DFT results

GeTe, freestanding sheet; sX-LDA; calculated widest gap near the Fermi level: 0.746 eV; calculated gap between filled and empty levels: 0.746 eV
CaCu3Sn4O12 in Im-3, No. 204, sulfur atom occupying an oxygen lattice site, 1 in 24; HSE; calculated widest gap near the Fermi level: 2.489 eV; calculated gap between filled and empty levels: 2.489 eV; net spin moment of the cell: 6 μB; largest spin moment on one atom: 0.760 μB
Y3Sc5N8 in Cm, C substituting for N (site 4 of 8), 1 in 16; HSE; calculated widest gap near the Fermi level: 0.509 eV; calculated gap between filled and empty levels: 0.000 eV
Al7P3As4 in R3m, No. 160, neutral vacant aluminum site (site 1 of 7), 56-atom cell; DFT-LDA (remark: doubtful: the moment doesn't fit the electron count, so bands are partly filled on this k-mesh); calculated widest gap near the Fermi level: 0.726 eV; calculated gap between filled and empty levels: 0.000 eV
Ti3GeO8 in P2, No. 3, neutral oxygen self-interstitial, 24-atom cell; HSE; calculated widest gap near the Fermi level: 3.866 eV; calculated gap between filled and empty levels: 3.866 eV
Li2SnGeS4 in Cm, No. 8; r²SCAN; calculated widest gap near the Fermi level: 2.241 eV; calculated gap between filled and empty levels: 2.241 eV
Al5N3O3 in Pmm2, No. 25; HSE; calculated widest gap near the Fermi level: 5.040 eV; calculated gap between filled and empty levels: 5.040 eV
MgCdSTe in P3m1, No. 156, neutral cadmium antisite on the tellurium site (site 1 of 3), 36-atom cell; HISS; calculated widest gap near the Fermi level: 0.887 eV; calculated gap between filled and empty levels: 0.665 eV